We ran HSE06//r2SCAN+rVV10 on the reaction HCl(g) → Cl(surface) + 1/2 H2(g) on initially bare AlN(10-10), after adsorbing 6.5 Cl per nm² (0.93 nm² cell) (remark: not checked against measurements; a rebuilt layer, which a real surface needn't reach) and found that its mean reaction energy between zero coverage and this coverage is -1.13 eV.
We ran transition-state theory on r2SCAN on r2SCAN+rVV10 geometries on one CO2 molecule in organosilicate glass (SiCOH) with one methyl group to three Si (modelled as Si30C10O55H30) (remark: not checked against measurements; the glass is a bond-switching model; uncertain by an order of magnitude or more; a real film may be far more permeable; in some cells one of the path's saddles is unconfirmed, so the barrier may be too low) and found that its log10 permeability in mol/(m s Pa) at 200 °C (dilute-gas limit, median of 5 cells) is -21.1 and its log10 permeability in mol/(m s Pa) at 400 °C (dilute-gas limit, median of 5 cells) is -19.2.